compound & space group & system & method & remark & result \\
\hline
θ-Al$_2$O$_3$ & No. 12 & fluorine-magnesium pair (FO–MgAl), charge -1, spin 1/2, on the O site with 3 Al at a mean 1.83 Å and the Al site with 6 O at a mean 1.93 Å, about C1 symmetry, nucleus: O with 3 Al at 1.77 to 1.80 Å, 1.77 Å from the atom with the most spin & r2SCAN on HSE06 geometries & this charge is never the stable one & ¹⁷O quadrupole coupling constant 2.81 MHz; spin-up minus spin-down electron count in the atom's Voronoi cell 0.089 electrons \\
monoclinic ZrO2 & P21/c & Te on O's site, charge +1, spin 1/2, on the O site with 3 Zr at a mean 2.09 Å, about C1 symmetry, nucleus: O with 3 Zr at 2.05 to 2.18 Å, 3.24 Å from the atom with the most spin & r2SCAN on HSE06 geometries & this charge is never the stable one & ¹⁷O quadrupole coupling constant -0.70 MHz; spin-up minus spin-down electron count in the atom's Voronoi cell 0.027 electrons \\
ordered Hf$_{0.5}$Zr$_{0.5}$O$_2$ & No. 7 & substitutional chromium on the hafnium site (CrHf), polar orthorhombic phase, Hf and Zr in alternate (001) planes, charge -2, spin 2, about C1 symmetry, nucleus: O with 2 Zr at 2.06 to 2.18 Å and 1 Hf at 2.11 Å, 2.5 Å from the atom with the most spin & r2SCAN on HSE06 geometries & the sign means little, as η is near 1 & ¹⁷O quadrupole coupling constant 1.40 MHz \\
monoclinic HfO$_2$ & No. 14 & niobium-zirconium pair (NbHf–ZrHf), charge 0, spin 1/2, about C1 symmetry, nucleus: O with 1 Nb at 2.00 Å and 2 Hf at 2.07 to 2.13 Å, 2.0 Å from the atom with the most spin & HSE06 & the sign means little, as η is near 1 & ¹⁷O quadrupole coupling constant 1.49 MHz; asymmetry parameter of the electric-field-gradient (EFG) tensor 0.94 \\
alpha-quartz SiO2 & P3221 & Ga on Si's site next to interstitial K, charge +1, spin 1/2, about C1 symmetry, nucleus: O with 1 Si at 1.62 Å, 1 Ga at 1.81 Å and 1 K at 2.77 Å, 2.47 Å from the atom with the most spin & r2SCAN on HSE06 geometries & HSE06, which gave the structure, may spread the hole too far; the sign means little, as η is near 1 & ¹⁷O quadrupole coupling constant 4.65 MHz \\
monoclinic Ga$_2$O$_3$ & - & lithium-titanium pair (LiGa–TiGa), charge +1, spin 1, on the Ga site with 4 O at a mean 1.84 Å and the Ga site with 6 O at a mean 2.00 Å, about C1 symmetry, nucleus: O with 3 Ga at 1.85 to 2.01 Å, 2.48 Å from the atom with the most spin & r2SCAN on HSE06 geometries & - & ¹⁷O quadrupole coupling constant 2.54 MHz; spin-up minus spin-down electron count in the atom's Voronoi cell 0.172 electrons \\
anatase TiO$_2$ & - & substitutional chromium on the titanium site (CrTi), charge +2, spin 1, about Cs symmetry, nucleus: O with 1 Cr at 1.78 Å and 2 Ti at 2.02 Å, 1.78 Å from the atom with the most spin & r2SCAN on HSE06 geometries & a lower, rearranged state exists; the ground state is unsure & ¹⁷O quadrupole coupling constant -1.94 MHz; spin-up minus spin-down electron count in the atom's Voronoi cell -0.023 electrons \\